Calculated properties

Task: estimate the HSE06 on r2SCAN geometries result for a Ga atom (neighbours O at 1.83, 1.84, 1.85 and 1.88 Å; nearest metal Zn at 3.09 Å; 2.07 Å from the defect) at an O vacancy (charge +2; the missing O was bonded to 3 Ga; nearest metals Ga at 2.1 Å, Ga at 2.1 Å, Ga at 2.6 Å, Ga at 2.8 Å and Zn at 2.9 Å) in amorphous ternary oxide containing gallium and zinc in a mole ratio of 2 to 1 (remark: such values missed their lab check; a learned potential made the glass).
Answer: C_Q (e²qQ/h) of ⁷¹Ga 17.1 MHz and ηQ 0.53

Q: What does DFT (r2SCAN) give for a metal with a share of the trapped electrons at interstitial H (charge -1; with two electrons trapped on metals) in amorphous ternary oxide containing indium and gallium in a mole ratio of 3 to 1 (remark: such values missed their lab check; a learned potential made the glass; some sites may ionize in a larger cell; some sites aren't minima in HSE06; some sites include a lasting rearrangement of the glass; most sites are probably less stable than at charge +1)?
A: The average magnitude of C_Q(⁷¹Ga) over 8 such Ga sites is 16.4 MHz, the magnitude of the weakest ⁷¹Ga NMR quadrupolar coupling C_Q among 8 such Ga sites is 13.2 MHz, the largest magnitude of the ⁷¹Ga quadrupole coupling constant C_Q over 8 sites where the metal is Ga is 20.5 MHz and the ⁷¹Ga NMR C_Q magnitude spread (1σ, 8 sites where that atom is Ga) is 2.7 MHz.

Task: estimate the r2SCAN with HSE06 band edges result for a Fe-on-Al substitution in yttrium aluminum garnet (Al5Y3O12) (on the 24d site with 4 O neighbours at a mean 1.77 Å) (remark: less sure for a partly filled d or f shell; the host's gap may be too narrow; this method missed its lab check).
Answer: (2+/+) defect level above the top of the valence band 0.93 eV, (2+/+) defect level below the bottom of the conduction band 5.32 eV, (+/0) defect level above the top of the valence band 1.52 eV, (+/0) defect level below the bottom of the conduction band 4.73 eV, (0/-) defect level above the top of the valence band 4.46 eV and (0/-) defect level below the bottom of the conduction band 1.80 eV

Q: What does PBEsol ΔSCF on HSE06 geometries give for an added N atom (bonded to 3 Ge at 1.90 to 1.92 Å; 1.2 Å into the Ge from the interface) at a Ge dangling bond (backed by three Ge) with N in place of the Ge (charge -2; 1.2 Å into the Ge from the interface) in a stack of Al2O3/Ge(001) stack (remark: atoms' shifts narrowly missed their lab check; one small model of the interface)?
A: The N 1s peak position in binding energy (zero at the Ge VBM, one-point experimental calibration) is 396.82 eV.

Q: What does DFT (r2SCAN) give for a perfect crystal of bcc Mo (pulled normal to (110) at 0 K with the lateral lattice held and no shear, in its smallest cell, which allows no slip, tension positive)?
A: The σnn(ε = 0%) is -0.1 GPa, the σnn(ε = 3%) is 11.5 GPa, the σnn(ε = 6%) is 21.1 GPa, the σnn(ε = 9%) is 28.9 GPa, the σnn(ε = 12%) is 34.6 GPa and the σnn(ε = 15%) is 38.7 GPa.

Task: estimate the r2SCAN+rVV10 result for a wurtzite Al0.67Sc0.33N(0001) capacitor with short-circuited Mo(110) electrodes (8 cation planes thick, ordered alloy with zigzag chains of the rarer cation, bcc Mo strained to fit the film, abrupt single-domain model, polarized from bottom to top, with one N vacancy in the outermost layer at the top interface, one per 83 Å², neutral cell, planes counted from the interface that the polarization points away from) (remark: not checked against measurements).
Answer: layer-projected DOS at the Fermi energy, cation layer 1 0.043 per eV per cation, layer-projected DOS at the Fermi energy, cation layer 2 0.0049 per eV per cation, layer-projected DOS at the Fermi energy, cation layer 3 0.00065 per eV per cation, layer-projected DOS at the Fermi energy, cation layer 4 0.00013 per eV per cation, layer-projected DOS at the Fermi energy, cation layer 5 0.00047 per eV per cation and layer-projected DOS at the Fermi energy, cation layer 6 0.0019 per eV per cation

Task: estimate the transition-state theory on r2SCAN+rVV10 result for a single Mg adatom at a close-packed step of Pt(100) (remark: this method missed its lab check on barriers; the program warned about an electronic state).
Answer: single-path rate of terrace migration by hopping at 25 °C 0.30 s⁻¹, single-path rate of terrace migration by hopping at 100 °C 140 s⁻¹, single-path rate of terrace migration by hopping at 250 °C 150000 s⁻¹ and single-path rate of terrace migration by hopping at 400 °C 7.4e+06 s⁻¹

Q: What does rev-vdW-DF2 give for the band of the Ga-O stretch of OH bonded to Ga (one mode per cell) at the reacting site before the step O-AlCl2* + H2O → O-AlCl(OH)* + HCl (earlier: AlCl3 monomer binds at O-H and loses Cl as HCl) on amorphous InGaZnO4 with 6.9 OH per nm² (1.2 nm² cell) (remark: such values missed their lab check in r2SCAN+rVV10; one small patch, and a learned potential made the glass)?
A: The harmonic frequency is 596 cm-1.